1. atomic H adsorbed on bare zinc-blende ZnS(110), areal density of adsorbates: 0.82 nm⁻²: r2SCAN+rVV10 (remark: this method missed its lab check; a bond of the surface opens) adsorbate binding energy Eb (more negative = stronger binding) -0.65 eV, E_ads (vs. ½ H2) 1.68 eV
2. CoCp2 adsorbed on bare Ge(100), with buckled dimers (p(2×2)), molecular adsorption, coverage 0.78 nm⁻²: rev-vdW-DF2//r2SCAN+rVV10 (remark: the same calculation in r2SCAN+rVV10 missed its lab check; partly dissociated, with a bond stretched by over 18%; a dense layer's value rather than a lone molecule's) adsorbate binding energy Eb (more negative = stronger binding) -1.25 eV
3. N2H4 on NH/Mo(110) at a precoverage of 12.5 NH/nm², periodic surface cell of 1.12 square nanometres: rev-vdW-DF2 (remark: this method missed its lab check on clean surfaces) adsorption energy ΔE_ads (exothermic negative) -0.73 eV, weakening of adsorption relative to the clean surface (positive if weaker) 1.00 eV
4. MoCl5 adsorbed on the hydrogen-terminated Si0.5Ge0.5(100) surface with a (2×1) dimer reconstruction and a single H on each dimer atom, molecular adsorption, coverage 0.82 nm⁻²: r2SCAN+rVV10 (remark: not checked against measurements; one random arrangement of the alloy; a bond of the surface opens) adsorbate binding energy Eb (more negative = stronger binding) -0.85 eV
5. atomic N adsorbed on hydroxylated β-Ga2O3(010), with 5.8 terminal OH and 5.8 bridging OH per nm², areal density of adsorbates: 0.73 nm⁻²: r2SCAN+rVV10 (remark: not checked against measurements; at best metastable, as a reacted form is lower in r2SCAN+rVV10; a bond of the surface opens) adsorbate binding energy Eb (more negative = stronger binding) -1.18 eV, E_ads (vs. ½ N2) 3.61 eV
6. HfCp(NMe2)3 adsorbed on hydroxylated bixbyite Y2O3(111), with 3.1 bridging OH per nm², molecular adsorption, coverage 0.52 nm⁻²: RPBE-D3//r2SCAN+rVV10 (remark: not checked against measurements; a bond of the surface opens) adsorbate binding energy Eb (more negative = stronger binding) -0.99 eV
7. GeCl4 adsorbed on the fluorinated m-HfO2(-111) surface with a surface F density of 18.3 nm⁻², molecular adsorption, coverage 0.76 nm⁻²: HSE06-D3//r2SCAN+rVV10 (remark: not checked against measurements; the surface is metastable, as it has a lower form) adsorbate binding energy Eb (more negative = stronger binding) -0.61 eV
8. CH3CCH adsorbed on Al/Ni-terminated NiAl(110) precovered with 12.8 Al per nm², 0.94 nm² cell: r2SCAN+rVV10//rev-vdW-DF2 (remark: the same calculation in rev-vdW-DF2 missed its lab check on clean surfaces) adsorption energy ΔE_ads (exothermic negative) -2.06 eV, weakening of adsorption relative to the clean surface (positive if weaker) 0.23 eV